First-principles data

r2SCAN+rVV10 gives a lead substitutional on lithium (site 1 of 2) in hexagonal LiO (P63/mmc) (substitution level 1/36) a net spin magnetic moment per cell of 1 μ_B and a highest spin moment of any atom of 0.085 μ_B. PBEsol gives a (110)-oriented Sc4RhPd3 surface (P4/mmm) (11.3 Å thick layer) an E_vac − EF of 3.78 eV. PBEsol gives CoTi2S4 (C2/m) a N(E) within ~0.2 eV of EF of 0.573 states/eV per atom. PET-MAD-S 1.6 (machine-learned potential) predicts that a bismuth substitutional on tellurium (site 1 of 4) in PtSTe (Pm) (substitution level 1/8) (remark: doubtful: it includes the strain energy of another functional's geometry) has a substitution energy of 0.12 eV. HSEsol predicts that a (101)-oriented Hf5Te4 surface (I4/m) (7.0 Å thick layer) has a N(E) within ~0.2 eV of EF of 0.554 states/eV per atom. PBEsol gives a gold substitutional on magnesium (14-fold site) in Ba4Mg3Ag (P4/mmm) (substitution level 1/12) a N(E) within ~0.4 eV of EF of 0.938 states/eV per atom. r2SCAN gives a neutral native iridium interstitial in CaTi2Ir2 (I4/mmm) (calculated in a cell of 25 atoms) a N(E) within ~0.4 eV of EF of 0.593 states/eV per atom. r2SCAN predicts that a (001) slab of Li2CuSn2 (t ≈ 10 Å, outermost Li atoms replaced with In) (remark: doubtful) has a N(E) within ~0.2 eV of EF of 0.415 states/eV per atom.